r2SCAN meta-GGA run on Pd6Au5Ag (P2/m) (remark: without LO-TO splitting) finished: highest phonon wavenumber at q = 0 (without LO–TO splitting) = 187 cm⁻¹
PET-OMat-S (machine-learned potential) run on BaCa2Ag2Ga2 (R-3m) (remark: without LO-TO splitting) finished: highest phonon wavenumber at q = 0 (without LO–TO splitting) = 173 cm⁻¹